Relaxed structures from a DFT study of a Mo vacancy near the interface of amorphous SiO2 on monolayer MoS2

They can include metastable forms and reference structures, such as a clean host or a free molecule. Learned potentials proposed many of the starting structures, and made any amorphous part.

A periodic cell (H16Mo31O172S64Si82, charge -3, net moment 1 μB), relaxed in HSE06+D3(BJ):
365
Lattice="12.6898 10.9897 0 -12.6898 10.9897 0 0 0 22.2049" pbc="T T T"
S -0.949 2.957 1.534
S -5.715 5.658 1.498
S -2.559 5.673 1.546
S 3.979 5.695 1.465
S -7.29 8.403 1.492
S -4.132 8.425 1.509
S -0.99 8.41 1.538
S 5.491 8.426 1.488
S 8.658 8.432 1.495
S 0.662 11.114 1.516
S 3.829 11.116 1.501
S -12.023 11.162 1.493
S -8.863 11.157 1.48
S -5.7 11.154 1.507
S -2.53 11.151 1.51
S 7.037 11.159 1.496
S 10.21 11.158 1.519
S -7.231 13.916 1.486
S -4.072 13.909 1.498
S -0.904 13.889 1.506
S 2.247 13.878 1.498
S 5.416 13.881 1.495
S 8.589 13.908 1.507
S -2.444 16.649 1.516
S 0.679 16.642 1.504
S 3.818 16.633 1.49
S -5.588 16.662 1.492
S -0.9 19.389 1.507
S 2.254 19.411 1.545
S 0.561 5.685 1.627
S 2.232 8.306 1.579
S 2.246 3.309 2.044
Mo -4.154 4.751 3.05
Mo -5.715 7.493 3.033
Mo 3.939 7.467 3.024
Mo 7.088 7.508 3.021
Mo -7.297 10.228 3.036
Mo -4.132 10.242 3.048
Mo 8.616 10.241 3.043
Mo 5.455 10.251 3.029
Mo -8.754 12.936 3.038
Mo -5.664 12.996 3.035
Mo -2.504 12.99 3.034
Mo 0.673 12.957 3.04
Mo 3.834 12.961 3.028
Mo 7.008 12.983 3.036
Mo -7.165 15.741 3.014
Mo -4.029 15.741 3.04
Mo -0.884 15.723 3.049
Mo 2.251 15.714 3.038
Mo 5.395 15.719 3.028
Mo -2.467 18.488 3.045
Mo 3.831 18.463 3.036
Mo -0.887 21.205 3.049
Mo 0.566 1.936 3.066
Mo -1.031 4.759 3.108
Mo -2.585 7.513 3.07
Mo 0.55 7.482 3.101
Mo -0.953 10.245 3.054
Mo 2.252 10.199 3.051
Mo -10.438 10.268 3.056
Mo 10.168 12.998 3.051
Mo 0.67 18.468 3.052
S 2.247 3.312 4.066
S 3.954 5.686 4.524
S 5.495 8.413 4.544
S -0.958 2.922 4.608
S -5.734 5.66 4.576
S -2.624 5.681 4.61
S 2.271 8.321 4.561
S -7.289 8.397 4.56
S -4.166 8.421 4.59
S -1.007 8.443 4.615
S 8.634 8.414 4.576
S -12.021 11.146 4.623
S 0.67 11.126 4.584
S 3.842 11.133 4.565
S 10.2 11.146 4.558
S -8.851 11.167 4.603
S -5.711 11.163 4.572
S -2.538 11.164 4.565
S 7.024 11.159 4.575
S -7.229 13.933 4.574
S -4.077 13.906 4.575
S -0.902 13.883 4.568
S 2.258 13.875 4.571
S 5.41 13.885 4.566
S 8.571 13.902 4.585
S 0.689 16.635 4.59
S 3.827 16.631 4.573
S -5.606 16.667 4.562
S -2.459 16.653 4.58
S -0.896 19.389 4.596
S 2.257 19.4 4.576
S 0.465 5.733 4.702
H -1.853 12.01 6.482
H 10.85 12.035 6.464
H -7.851 8.986 6.613
H 4.867 8.952 6.595
H -1.798 17.349 6.717
H -1.048 6.467 6.883
O 4.554 9.479 7.341
O -8.154 9.42 7.42
O -1.707 12.211 7.412
O 10.984 12.219 7.399
H -2.56 8.14 7.624
O -1.792 3.924 7.705
O -1.616 6.58 7.661
O -3.125 8.928 7.659
O 9.594 8.978 7.707
O -1.811 14.901 7.718
O -1.732 17.539 7.665
H -2.52 19.188 7.713
O 0.565 2.682 7.894
O 0.555 13.67 7.895
O -5.56 9.823 7.992
O 7.135 9.808 8.012
Si -1.069 2.529 8.061
Si -1.075 13.511 8.075
Si 5.588 10.047 8.419
Si -7.097 10.064 8.434
Si -1.874 5.274 8.588
Si -1.923 16.238 8.62
Si -4.337 9.021 8.693
Si 8.361 9.023 8.723
O -7.459 11.628 8.652
O 5.223 11.603 8.688
O -9.638 13.125 8.844
O 3.053 13.131 8.852
Si 1.494 2.319 9.177
O -3.355 5.392 9.229
O 7.921 7.538 9.208
O -4.827 7.562 9.209
Si 1.493 13.319 9.176
O -3.39 16.285 9.304
O -6.074 5.318 9.519
Si -8.186 12.782 9.486
Si 4.503 12.777 9.498
O -7.229 14.071 9.486
O 5.47 14.06 9.479
O -6.106 16.336 9.542
O -1.295 2.268 9.673
O -0.729 5.176 9.733
O -1.295 13.264 9.688
O -0.732 16.216 9.717
O 0.902 0.908 9.78
Si -4.69 6.095 9.816
O 5.433 9.279 9.833
O 0.906 11.912 9.789
Si -4.703 17.069 9.847
O -7.221 9.358 9.883
O -3.938 9.82 10.041
O 8.726 9.81 10.089
O 1.27 3.475 10.313
O 4.015 5.071 10.321
O 1.259 14.489 10.295
Si -7.193 15.441 10.323
Si 5.517 15.434 10.309
O 4.037 16.062 10.294
O 1.647 17.06 10.429
Si -0.571 1.062 10.463
O 1.628 6.053 10.461
O 11.177 10.742 10.452
O -1.506 10.752 10.466
Si -0.565 12.059 10.479
Si 0.543 15.897 10.644
Si 0.54 4.874 10.665
O 3.743 18.571 10.732
O 3.703 7.578 10.791
Si -3.03 10.681 11.011
Si 9.664 10.679 11.024
Si 3.103 6.139 11.094
Si -8.171 8.919 11.078
Si 4.513 8.909 11.073
O -3.632 12.194 11.13
O 9.07 12.196 11.136
O -8.357 12.445 11.063
O 4.332 12.468 11.081
Si 3.126 17.142 11.055
O -4.605 6.018 11.437
O -9.291 10.048 11.37
O 3.418 10.065 11.356
O -4.628 17.013 11.47
O -6.86 15.296 11.912
O 5.838 15.297 11.902
O -0.266 1.448 12.013
O -2.164 5.961 12.008
O -0.252 12.438 12.028
O -2.178 16.941 12.01
Si -8.992 11.438 12.139
Si 3.709 11.443 12.147
O -3.552 3.628 12.211
O -3.567 14.612 12.22
O 0.148 15.991 12.235
O 0.142 4.966 12.256
Si -3.563 5.25 12.383
O -7.223 8.739 12.387
O 5.489 8.753 12.363
Si -4.107 13.094 12.384
Si 8.596 13.101 12.385
Si -3.576 16.234 12.398
O -3.046 10.041 12.512
O 0.725 10.033 12.55
O 9.671 10.053 12.531
O -5.727 13.093 12.461
O 6.975 13.099 12.456
O 0.715 21.033 12.541
O 3.048 5.889 12.706
O -10.353 12.088 12.701
O 2.346 12.08 12.717
O 3.067 16.905 12.669
O -0.195 7.579 12.774
O -0.225 18.591 12.764
Si -0.829 6.099 12.895
Si -11.885 11.628 12.9
Si 0.814 11.617 12.912
Si -0.84 17.103 12.887
Si -6.643 14.252 13.112
Si 6.055 14.255 13.105
O -7.941 11.064 13.319
O 4.759 11.059 13.324
Si 0.666 8.728 13.493
Si 0.649 19.73 13.485
Si -6.938 9.815 13.563
Si 5.77 9.813 13.553
O -5.421 10.323 13.588
O 7.283 10.332 13.577
O 2.167 8.155 13.741
O -3.621 12.278 13.718
O 9.077 12.292 13.724
O 2.148 19.147 13.724
Si -3.856 10.661 13.778
Si 8.845 10.674 13.786
O -8.035 13.746 13.771
O 4.664 13.741 13.763
O -3.821 5.559 13.938
O -3.819 16.54 13.955
Si 2.747 6.679 14.082
Si 2.741 17.674 14.05
O 0.396 0.852 14.438
O -1.281 5.939 14.446
O 0.401 11.828 14.449
O -5.813 14.866 14.369
O 6.879 14.868 14.367
O -1.28 16.938 14.441
O 4.141 6.797 14.908
O 0.036 9.242 14.909
O 4.124 17.793 14.895
O 0.029 20.247 14.903
O 1.618 5.964 15.019
O -7.226 9.1 14.969
O 5.494 9.082 14.953
O 1.609 16.934 14.965
Si -2.775 6.004 15.08
Si -2.771 17.001 15.086
O -3.323 10.038 15.152
O 9.363 10.053 15.166
O 2.823 3.794 15.315
Si -8.607 13.812 15.289
Si 4.089 13.801 15.281
O 2.835 14.78 15.3
O -3.333 7.444 15.541
O -3.333 18.443 15.538
Si 0.281 10.694 15.593
Si 0.277 21.7 15.586
Si -7.902 7.928 15.841
Si 4.809 7.929 15.843
O -9.066 12.362 15.813
O 3.619 12.355 15.804
Si -5.906 14.643 15.971
Si 6.789 14.637 15.968
Si 1.834 4.779 16.108
Si 1.824 15.761 16.065
O -2.749 4.974 16.319
Si -3.448 8.878 16.264
Si 9.242 8.884 16.269
O -7.473 14.411 16.281
O 5.223 14.391 16.277
O -2.734 15.977 16.33
O -11.018 10.672 16.386
O 1.674 10.661 16.397
O -5.089 13.314 16.435
O 7.619 13.314 16.43
O 0.531 14.887 16.539
O 0.534 3.914 16.58
O -0.884 11.172 16.555
O 11.808 11.193 16.553
O -9.058 8.605 16.741
O 3.654 8.622 16.732
O -5.291 4.885 16.819
O -5.281 15.878 16.816
O -6.767 7.356 16.86
O 5.936 7.36 16.872
Si -10.004 11.771 16.986
Si 2.688 11.767 16.984
O -4.856 9.099 17.059
O 7.84 9.104 17.075
O -2.199 8.927 17.262
O -2.192 19.919 17.256
O 2.46 16.384 17.423
Si -3.814 4.881 17.534
O 2.49 5.373 17.467
Si -3.809 15.871 17.537
O -3.06 12.086 17.569
O 9.637 12.086 17.595
O 1.869 1.954 17.72
O 1.867 12.945 17.709
Si -4.304 13.058 17.841
Si 8.39 13.06 17.846
Si 0.64 2.992 17.939
Si -6.028 8.358 17.925
Si 6.668 8.362 17.941
Si -1.519 11.79 17.893
Si 11.182 11.795 17.904
Si 0.629 13.976 17.906
O -9.08 10.978 18.037
O 3.616 10.983 18.038
Si -8.862 9.379 18.152
Si 3.832 9.382 18.154
O -0.712 13.152 18.249
O -0.703 2.164 18.273
O -3.699 3.495 18.346
O -3.695 14.481 18.34
O -3.502 6.114 18.491
O -7.267 9.248 18.525
O 5.427 9.251 18.536
O -3.503 17.1 18.501
O -0.043 8.502 18.701
Si -1.561 9.064 18.741
O -0.038 19.467 18.681
Si -1.551 20.047 18.733
H -5.989 11.876 18.784
H 6.716 11.857 18.78
O -5.282 12.489 18.985
O 7.395 12.5 18.98
Si 2.101 16.203 19.008
O 1.035 3.991 19.143
Si 2.114 5.219 19.056
O -9.987 8.776 19.132
O 2.698 8.776 19.119
O -1.462 10.664 19.06
O 11.253 10.654 19.058
O 1.008 14.991 19.104
O -5.285 7.768 19.223
O 7.414 7.774 19.239
O 1.417 6.555 19.605
Si 1.264 8.16 19.622
O 1.437 17.534 19.606
Si 1.266 19.14 19.607
Si -3.821 7.19 19.659
O -2.604 8.272 19.7
Si -3.813 18.178 19.669
O -2.592 19.258 19.697
O 3.478 4.899 19.847
O 3.481 15.846 19.76
H 3.516 15.875 20.718
H 3.556 5.107 20.783
O 0.894 8.769 21.049
O 0.87 19.745 21.031
O -3.897 6.525 21.104
O -3.869 17.509 21.112
H -4.712 6.214 21.504
H -4.676 17.229 21.555
H 1.446 8.603 21.829
H 1.469 19.678 21.786
